| Compound | Symmetry | Functional | Be-site bond length averaged over the 4 nearest neighbours [Å] |
|---|---|---|---|
| monoclinic Be7 Hg1 Te8 | Pm | r2SCAN | 2.475 |
| monoclinic Be3 Cd1 Se2 Te2 | Pm | PBEsol | 2.378 |
| Be2Cd2SeTe3 | C2 | PBEsol | 2.392 |